Simulation summary

Calculations on Ta2NbN3 (space group R32) with AM05 yield an E_mix (ref. TaN and NbN, both P-6m2) of -2.354 meV atom⁻¹.
Calculations on TaNb2N3 (space group #155) with AM05 yield an E_mix (ref. TaN and NbN, both P-6m2) of -2.217 meV atom⁻¹.